With rVV10, we obtain for HfS2 (space group P63mc) an atomic volume of 22.9 Å³/atom. With WC, we obtain for Ca2GeSe3 (space group P-3m1) an atomic volume of 24.3 Å³/atom. Calculations on MoCo2Au2 (space group P-3m1) with OFR2 yield an electronic DOS in a window of about ±0.2 eV centered on the Fermi energy of 0.868 states/eV per atom, a spin polarization near the Fermi level of -29.14 % and a maximum local spin moment of 1.398 μ_B. With HSE06, we obtain for In2RuFeSc2 (space group Amm2) (uniaxially strained by +3.6% along [100]) an atomic volume of 18.0 Å³/atom. With r2SCAN, we obtain for ScGa2AlN4 (space group Pmm2) (+2% uniaxial strain along [100]) a distance from aluminum to the furthest atom in its first coordination sphere of 1.937 Å and an average transverse strain of -0.562 %. Calculations on TiHf3CN2 (space group I4mm) with r2SCAN yield an atomic volume of 13.0 Å³/atom. Calculations on SnNiAg2S4 (space group Fmm2) with PBEsol yield a ρ of 5.139 g/cm^3, a mean NN distance of 2.287 Å, a cell parameter a of 7.652 Å, a b-axis lattice constant of 7.653 Å, a c-axis lattice parameter of 11.51 Å and a mean Ni-site bond distance (CN = 4) of 2.174 Å. With SCAN, we obtain for SbRh3 (space group Pm-3m) (on the lattice of VRh3) an electronic DOS in a window of about ±0.2 eV centered on the Fermi energy of 0.392 states/eV per atom and a ⟨v_F⟩ of 4.270 10⁵ m/s. Calculations on LiKO (space group R3m) with MACE-MPA-0 (machine-learned potential) (remark: without LO-TO splitting) yield a highest-frequency Γ mode without LO–TO splitting of 469 cm-1. With rSCAN, we obtain for CrB-type NiB (under +6.75% shear between [100] and [010]) an electronic DOS in a window of about ±0.2 eV centered on the Fermi energy of 0.279 states/eV per atom and a ⟨v_F⟩ of 4.847 10⁵ m/s. Calculations on Ca2HgZn3O6 (space group P3m1) with MACE-MPA-0 (machine-learned potential) (remark: without LO-TO splitting) yield a highest-frequency Γ mode without LO–TO splitting of 531 cm-1. Calculations on GaZn2Sc3 (space group P-3m1) with BLYP (remark: doubtful: it includes the strain energy of another functional's geometry) yield a heat of formation of -0.48 eV per atom. Calculations on ZrVN2 (space group Pmma) (on the lattice of ZrTiN2) with WC yield an electronic DOS in a window of about ±0.2 eV centered on the Fermi energy of 0.560 states/eV per atom, a spin polarization near the Fermi level of 9.64 % and a maximum local spin moment of 0.610 μ_B. With r2SCAN, we obtain for GaSb (space group R-3m) a polycrystalline P-wave velocity of 4.148 km s⁻¹, a transverse sound velocity v_t of the polycrystalline aggregate of 2.421 km s⁻¹ and a θ_D from elastic constants of 260.0 K. In the lab, GaSb (F-43m) shows a longitudinal speed of sound of 4.26 km/s (298 K) and a transverse speed of sound of 2.52 km/s. In the lab, GaSb (sphalerite, F-43m) shows a Debye temperature of 270 K (at 80 K). With rSCAN, we obtain for TaVCSi (space group P-3m1) an electronic DOS in a window of about ±0.2 eV centered on the Fermi energy of 0.395 states/eV per atom. Calculations on Y2RuPdZn (space group Imm2) with PBEsol yield an atomic volume of 19.6 Å³/atom.